DFT results

rhombohedral FrRb2Ag3Sb2 (R-3m), neutral antisite Rb on the Ag sublattice (RbAg), 32-atom host supercell by PBEsol (remark: doubtful: the cell, or its vacuum, may be too small for this result) -> computed energy separation between the highest filled and lowest empty states 0.123 eV
cubic silicon (Ia-3), substitutional Ga impurity (GaSi), 1/64 substitution by WC -> computed energy separation between the highest filled and lowest empty states 0.000 eV
trigonal MgCrF6 (P312), neutral native F interstitial (F_{i}), 24-atom host supercell by HSE12s -> computed energy separation between the highest filled and lowest empty states 4.035 eV, net spin magnetic moment per cell 5 Bohr magnetons, largest on-site spin moment 1.763 Bohr magnetons
TaP (I41md), Nb substituting for Ta, 25% Nb by HSE06 -> computed energy separation between the highest filled and lowest empty states 0.062 eV
tetragonal CuPN2 (I-42d), P-site Te (TeP), 1/8 substitution by LC-ωPBE -> computed energy separation between the highest filled and lowest empty states 6.033 eV, net spin magnetic moment per cell 1 Bohr magnetons, largest on-site spin moment 0.173 Bohr magnetons
LiSbS (P21/m), Bi substituting for S, 1 in 8 by HISS -> computed energy separation between the highest filled and lowest empty states 0.167 eV, net spin magnetic moment per cell 1 Bohr magnetons, largest on-site spin moment 0.346 Bohr magnetons
Rb5CoTeO2 (P4/mmm) by HSE06 -> computed energy separation between the highest filled and lowest empty states 1.869 eV, largest on-site spin moment 1.939 Bohr magnetons
SnGe7Si4 (Pm), neutral Sn interstitial, 24-atom cell by r2SCAN -> computed energy separation between the highest filled and lowest empty states 0.000 eV
trigonal SbS (P-3m1), Sb-site As (AsSb) (site 2 of 3), 1/24 substitution by HSE12 -> computed energy separation between the highest filled and lowest empty states 0.000 eV
tetragonal Ag2TlAlS4 (I-4), Al-site Si (SiAl), 1/4 substitution by HSE06 (remark: doubtful: a missing or small moment may come from starting with too little spin, or none) -> computed energy separation between the highest filled and lowest empty states 0.000 eV
hexagonal cadmium(II) oxide (P63mc) by r2SCAN -> computed energy separation between the highest filled and lowest empty states 0.104 eV
tetragonal CuIn2AsS2 (I-4m2), S-site P (PS), 1/10 substitution by r2SCAN+D4 -> computed energy separation between the highest filled and lowest empty states 0.000 eV
ZrTi2H4 (Fd-3m), Hf substituting for Ti, 1 in 16 by r2SCAN+SOC (remark: doubtful: the k-points may have missed a band edge, or a crossing of bands) -> computed energy separation between the highest filled and lowest empty states 0.079 eV
monoclinic In4GaAl2N7 (Cm), In-site Hg (HgIn) (site 1 of 4), 1/8 substitution by HSE06 -> computed energy separation between the highest filled and lowest empty states 0.000 eV
cubic Ba2ZrPdO6 (Fm-3m), neutral Zr vacancy defect (VZr), 40-atom host supercell by PBE0 -> computed energy separation between the highest filled and lowest empty states 0.000 eV, net spin magnetic moment per cell 4 Bohr magnetons, largest on-site spin moment 0.464 Bohr magnetons
orthorhombic InGaN2 (Amm2), neutral Ga vacancy defect (VGa) (site 2 of 2), 32-atom host supercell by r2SCAN+rVV10 -> computed energy separation between the highest filled and lowest empty states 0.088 eV